r²SCAN and r²SCAN+rVV10 gives BPS₄ (I222, orthorhombic) a wavenumber of the highest-lying longitudinal polar phonon of 747 cm^-1.

r²SCAN+U predicts that RbNa₇Co₂O₆ (C2/m, monoclinic) (at T = 300 K) has a phonon thermal conductivity (κph) of 1.4 W m-1 K-1, a lattice contribution to thermal conductivity in the isotopically pure limit of 1.4 W m-1 K-1, a phonon thermal conductivity κph in grains of size 100 nm of 1.3 W m-1 K-1, a lattice thermal diffusivity αL of 0.62 mm²/s, a constant-volume heat capacity of 2.30 MJ/(m³ K) and a mode-heat-capacity-weighted average anharmonic linewidth as a percentage of frequency of 6.7.

r²SCAN + SOC predicts that electron transport in Zn₄O₃S (I4̄2m, tetragonal) has a peak thermoelectric power factor per relaxation time at 300 K of 1.7 ×10¹⁰ W/(m K² s), a peak thermoelectric power factor per relaxation time at 600 K of 4.7 ×10¹⁰ W/(m K² s) and a peak thermoelectric power factor per relaxation time at 900 K of 8.6 ×10¹⁰ W/(m K² s).

r²SCAN+U gives CrZrTaO₆ (P4₂nm, tetragonal) (at T = 600 K) a frequency at which the normalised accumulated lattice thermal conductivity reaches 50% of 77 cm^-1 and a frequency at which the normalised accumulated lattice thermal conductivity reaches 90% of 234 cm^-1.

r²SCAN gives GdBi₄O₈ (Cm, monoclinic) (remark: has imaginary modes) a lowest phonon frequency ω_min (imaginary shown as negative) of -505 cm^-1.

r²SCAN gives half-Heusler ZrRhSb (remark: signs depend on the cell's orientation) a Pockels coefficient r41 of -0.62 pm/V.

r²SCAN+rVV10 and HSE06 gives CsCeS₂ (R3̄m, rhombohedral) a wavenumber ν̃ of the most intense IR line of 171 cm^-1, an integrated intensity of the strongest infrared absorption band of 1161 km/mol, a total IR intensity of 1470 km/mol and a wavenumber of the highest-lying longitudinal polar phonon of 283 cm^-1.

r²SCAN+U predicts that NiTaO₄ (P2/c, monoclinic) (at T = 600 K) has a frequency at which the normalised accumulated lattice thermal conductivity reaches 50% of 69 cm^-1 and a frequency at which the normalised accumulated lattice thermal conductivity reaches 90% of 291 cm^-1.

r²SCAN + SOC gives electron transport in Hf₂TeS₆ (C2/m, monoclinic) a peak thermoelectric power factor per relaxation time at 300 K of 8.1 ×10¹⁰ W/(m K² s), a peak thermoelectric power factor per relaxation time at 600 K of 18 ×10¹⁰ W/(m K² s) and a peak thermoelectric power factor per relaxation time at 900 K of 34 ×10¹⁰ W/(m K² s).

HSE06 + SOC gives CsMo₃Se₃ (P6₃/m, hexagonal) a Seebeck tensor component Saa at 300 K without doping of 26 uV/K, a Seebeck tensor component Saa at 600 K without doping of -1 uV/K, a Seebeck tensor component Saa at 900 K without doping of -102 uV/K, an intrinsic Seebeck coefficient along the c axis at 300 K of -1 uV/K, an intrinsic Seebeck coefficient along the c axis at 600 K of -3 uV/K and an intrinsic Seebeck coefficient along the c axis at 900 K of -4 uV/K.

r²SCAN+rVV10 gives BTe (R-3m) (at 300 K) a frequency at which the normalised accumulated lattice thermal conductivity reaches 50% of 85 cm^-1 and a frequency at which the normalised accumulated lattice thermal conductivity reaches 90% of 140 cm^-1.

r²SCAN+rVV10 gives C₈H₄CuN₄NiS₄ (P4₂/mmc, tetragonal) a vib. free energy (50 K) of 152 meV per atom, a vib. free energy (100 K) of 150 meV per atom, a vib. free energy (200 K) of 143 meV per atom, a vib. free energy (298 K) of 131 meV per atom, a vib. free energy (600 K) of 69 meV per atom and a vib. free energy (1000 K) of -55 meV per atom.

r²SCAN predicts that Ba₃V₂O₃S₄ (P6₃, hexagonal) (remark: without LO-TO splitting) has a highest-frequency Γ mode without LO–TO splitting of 848 cm^-1.

HSE predicts that S 2p3/2 core electrons in BaY₂S₄ (Pnma, orthorhombic) has a binding energy with respect to the top of the valence band of 159.52 eV.

r²SCAN gives Hf₂Pd₂GaBi (I4̄2d, tetragonal) an electron Fröhlich coupling constant of 0.169, an e⁻ polaron binding energy of 3.8 meV, a polaron mass for electrons of 0.54 mₑ, a Frohlich coupling strength for holes of 0.191, a binding energy E_pol of a hole polaron of 4.3 meV and a ⟨ħω_LO⟩ of 23 meV.

r²SCAN predicts that α-Zn₃(PO₄)₂ has a √⟨u_a²⟩ of O at 298 K of 0.113 angstrom, an rms displacement of O along the b axis at 298 K of 0.111 angstrom and an O c-axis RMS displacement at 298 K of 0.121 angstrom.